First-principles data

1. wurtzite beryllium oxide (P6_3mc, No. 186): PBE0 Debye temperature TD 1283 K [lab value: Debye temperature 1260 K (hexagonal)]
2. chalcopyrite cadmium germanium arsenide: B3LYP Debye temperature TD 266 K [lab value: Debye temperature 241 K (chalcopyrite, calorimetric, 0 K value, low-temperature specific heat)]
3. monoclinic lanthanum oxysulfate (C2/c, No. 15): PBE0 Debye temperature TD 380 K [lab value: Debye temperature 360 K (powder, calorimetric, common value for Y, La, Eu compounds, ±50 K)]
4. hexagonal Ti2AlN (P6_3/mmc, No. 194): r2SCANh Debye temperature TD 778 K [lab value: Debye temperature 600 K (211 MAX phase, diffraction)]